{"formula": "ordered AlP0.5Sb0.5", "sg": "Pmc21", "case": "+2.4% uniaxial strain along [001]", "xc": "r²SCAN+D3(BJ)-ATM", "volume [Å³/atom]": 24.7}